DFT results

Compound; Functional; Remark; Result
SiCl2I* → SiClI* + Cl* on Si-terminated TiSi(210) (b < c < a); r²SCAN+rVV10//rev-vdW-DF2; the same calculation in rev-vdW-DF2 missed its lab check; E_a from the adsorbed reactant 0.19 eV
dissociation of adsorbed CH3CH2CH2 into adsorbed CH3CH2CH and H on Rh(211); r²SCAN+rVV10//rev-vdW-DF2; "the same calculation in rev-vdW-DF2 missed its lab check; the slab's lower magnetic state isn't used"; E_a from the adsorbed reactant 0.32 eV
elementary step RuO(C6H6)* + * → RuO* + C6H6* on Ru(0001); r²SCAN+rVV10//rev-vdW-DF2; the same calculation in rev-vdW-DF2 missed its lab check; E_a from the adsorbed reactant 0.28 eV
Al(N(CH3)2)* → Al* + N(CH3)2* on the Mo(321) surface; rev-vdW-DF2; this method missed its lab check; E_a from the adsorbed reactant 0.50 eV
AlH(CH3)2(ads) → AlH(CH3)(ads) + CH3(ads) on mixed-terminated (Al/Ni) NiAl(110); r²SCAN+rVV10//rev-vdW-DF2; the same calculation in rev-vdW-DF2 missed its lab check; "E_a from the adsorbed reactant 0.31 eV; transition-state energy relative to the gas-phase reactant -1.78 eV"
decomposition of CNH* into CN* and H* over Si/Ti-terminated TiSi2(131) in the C54 phase (lattice constants ordered a < b < c); optB88-vdW//rev-vdW-DF2; the same calculation in rev-vdW-DF2 missed its lab check; E_a from the adsorbed reactant 1.11 eV
SiCl3* → SiCl2* + Cl* on the Ni/Si-terminated NiSi(010) surface (lattice parameters b < a < c); optB88-vdW//rev-vdW-DF2; the same calculation in rev-vdW-DF2 missed its lab check; E_a from the adsorbed reactant 0.17 eV
dissociation of adsorbed OSiO into adsorbed SiO and O on the Al/Sc-terminated Al3Sc(111) surface; r²SCAN+rVV10//rev-vdW-DF2; the same calculation in rev-vdW-DF2 missed its lab check; E_a from the adsorbed reactant 0.29 eV
Si-terminated NiSi2(111) surface reaction Cp → cyclo[CCHCHCHCH] + H (all species adsorbed); r²SCAN+rVV10//rev-vdW-DF2; the same calculation in rev-vdW-DF2 missed its lab check; E_a from the adsorbed reactant 1.25 eV
HCO_ads → CH_ads + O_ads on silicon-terminated Mo3Si(110); rev-vdW-DF2; this method missed its lab check; E_a from the adsorbed reactant 0.38 eV
CH3CHCH2* → CH3CCH2* + H* step on the Ni-terminated δ-Ni2Si(100) slab (axes b < a < c); optB88-vdW//rev-vdW-DF2; the same calculation in rev-vdW-DF2 missed its lab check; "E_a from the adsorbed reactant 1.07 eV; transition-state energy relative to the gas-phase reactant -0.30 eV"
the reaction CH2CCHC* → CHCCHC* + H* on Al-terminated θ-CuAl2(001); rev-vdW-DF2; "this method missed its lab check; the surface itself rearranges"; E_a from the adsorbed reactant 1.35 eV